First-principles data

| Formula | Case | Functional | Remark | Reaction energy of the ligand's uptake [eV] |
|---|---|---|---|---|
| HfF4(100) with a single HfF4 unit added | reaction Hf* + NH3(g) → Hf(NH3)* at the added Hf atom (originally bonded to 6 F), 1.52 nm² cell | HSE06-D3(BJ)//r2SCAN+rVV10 | not checked against measurements | -1.61 |